DFT results

Calculations on a (110)-oriented Ga$_4$CoSc$_5$ surface [P4/mmm] (t$_{film}$ = 9.1 Å) with hybrid DFT (HSE06) yield a density of states N(E) averaged over approximately E$_F$ ± 0.2 eV of 0.357 states/eV per atom, a spin polarisation near the Fermi level of 5.34 % and a largest on-site spin moment of 1.785 Bohr magnetons.
Calculations on a (111)-oriented Pd$_2$P surface [Fm-3m] (t$_{film}$ = 13.0 Å) with AM05 (remark: doubtful) yield a density of states N(E) averaged over approximately E$_F$ ± 0.2 eV of 0.630 states/eV per atom.
Calculations on a (010)-oriented Au$_6$La surface [C2/c] (t$_{film}$ = 7.8 Å) with DFT (r2SCAN) yield a density of states N(E) averaged over approximately E$_F$ ± 0.2 eV of 0.335 states/eV per atom.
Calculations on PdCo$_2$Fe$_3$ [P4/mmm] with hybrid DFT (HSE06) yield a density of states N(E) averaged over approximately E$_F$ ± 0.2 eV of 0.197 states/eV per atom, a spin polarisation near the Fermi level of -0.87 % and a largest on-site spin moment of 3.463 Bohr magnetons.
With r²SCAN-L, we obtain for a (010)-oriented InPt$_5$ surface [C2/m] (t$_{film}$ = 8.5 Å) a density of states N(E) averaged over approximately E$_F$ ± 0.2 eV of 1.212 states/eV per atom.
With DFT (r2SCAN), we obtain for ordered La$_2$Br$_{2.5}$Cl$_{0.5}$ [C2/m] a density of states N(E) averaged over approximately E$_F$ ± 0.2 eV of 0.415 states/eV per atom.
Calculations on MgZr2Mo [P4/mmm] with HSE12s yield a density of states N(E) averaged over approximately E$_F$ ± 0.2 eV of 0.777 states/eV per atom and an average Fermi velocity of 3.651 10⁵ m/s.
With DFT (PBEsol), we obtain for WPt2 [Immm] a density of states N(E) averaged over approximately E$_F$ ± 0.2 eV of 0.548 states/eV per atom and an average Fermi velocity of 5.702 10⁵ m/s.